Crystal  Space group  Case  Method  Remark  Calculated HOMO-LUMO gap [eV]
Ba$_2$BiTaO$_6$  Pm, #6  neutral native O interstitial (O$_\text{i}$), 30-atom cell  HSE06@PBE  -  1.734
NaMnO2  P2/c  neutral Mn vacancy, 32-atom cell  vdW-DF2  -  0.000
B1 ScN  -  neutral N vacancy (V$_\text{N}$), 32-atom cell  LDA  -  0.000
W2SSeTe2  P3m1  neutral W vacancy (next to 3 S and 3 Se), 24-atom cell  r2SCAN+rVV10  doubtful: the moment doesn't fit the electron count, so bands are partly filled on this k-mesh  0.000